Calculated properties

## amorphous InGaZnO4 (cooled at 3 K/ps), In atom (bonded to 5 O; 3.65 Å from the defect) at an O vacancy (charge 0; the missing O was bonded to 1 Ga and 2 Zn; nearest metals Zn at 1.5 Å, Ga at 1.7 Å, Zn at 1.9 Å, Zn at 3.2 Å and Zn at 3.5 Å)
r2SCAN results
remark: such values missed their lab check, which had only other elements; a learned potential made the glass
¹¹⁵In nuclear quadrupole coupling constant (C_Q): 241 MHz
asymmetry parameter of the nuclear quadrupole interaction: 0.33